| compound | space group | theory | remark | enthalpy of formation [eV atom⁻¹] |
|---|---|---|---|---|
| tetragonal AgHg2AlTe4 | I-42m | PET-MAD-S 1.6 (machine-learned potential) | - | -0.33 |
| orthorhombic ZrPtNi2Pd2 | Imm2 | SevenNet-l3i5 (machine-learned potential) | - | -0.44 |
| tetragonal Rh12CoNi3 | P4/mmm | vdW-DF | doubtful: it includes the strain energy of another functional's geometry | 0.07 |
| HfTi4C5 | I4/m | DFT (PBEsol) | - | -0.91 |
| Cs5H4Br | C2/m | BEEF-vdW | doubtful: it includes the strain energy of another functional's geometry | -0.55 |
| HfZr4C4N | I4/mmm | optB88-vdW | doubtful: it includes the strain energy of another functional's geometry | -1.28 |
| Y5InAl4 | P4/mmm | r2SCAN meta-GGA | - | -0.49 |
| monoclinic Ca2HfBiO6 | C2/m | DFT (PBEsol) | - | -2.65 |